Calculated properties

PET-OMat-S (machine-learned potential) run on Mg4NiRh [I422, No. 97] finished: incompressibility = 61 GPa
DFT (PBEsol) run on Cu5Ni [P-6m2, No. 187] finished: heat of formation = 0.02 eV atom⁻¹
HSEsol run on Co3TiZn2 [P4/mmm, No. 123] (remark: without LO-TO splitting) finished: highest optical phonon frequency at Γ = 325 cm^-1
hybrid DFT (HSE06) run on LiPtScSi [F-43m, No. 216], -1% isotropic strain within the (001) plane finished: calculated electronic band gap = 1.61 eV
DFT-LDA run on TaNb3PN3 [Cm] (remark: doubtful: it includes the strain energy of another functional's geometry) finished: enthalpy of mixing ΔH_mix from the Cm end members TaNb3P4 and TaNb3N4 = 185.4 meV per atom
DFT (PBEsol) run on Al2B [P6_3/mmc, No. 194], lattice parameters set to Al2C values finished: D(E) averaged from about 0.2 eV below to about 0.2 eV above E_F = 0.310 states/eV per atom
DFT (PBEsol) run on GaIr2Mn [Fm-3m, No. 225] (remark: without LO-TO splitting) finished: highest optical phonon frequency at Γ = 248 cm^-1
DFT (PBEsol) run on GaIn2Na3O6 [P-31m, No. 162], [0001] axis strained uniaxially by +1% finished: lowest q = 0 optical phonon frequency ν_opt (minus sign if imaginary) = 76.42 cm^-1, mean high-frequency relative permittivity = 3.842, orientationally averaged refractive index in the long-wavelength limit = 1.960, double refraction (n_e − n_o) = -0.223
DFT-LDA run on Se [C2/m], at 4 GPa (remark: doubtful; without LO-TO splitting) finished: highest optical phonon frequency at Γ = 166 cm^-1 [experiment: Se (trigonal, P3121) at ambient pressure: highest zone-centre phonon 29.5 meV, or 238 cm⁻¹ (A1 mode, Raman)]
DFT (PBEsol) run on AuLaO2 [R-3m, No. 166] finished: average volume per atom = 18.9 Å^3/atom
DFT (PBEsol) run on GaLaPdSn [R3m, No. 160] finished: incompressibility = 84 GPa
DFT (PBEsol) run on AlCdGaSe3Te [P1, No. 1], lattice parameters set to CdInAlSe3Te values (remark: without LO-TO splitting) finished: highest optical phonon frequency at Γ = 345 cm^-1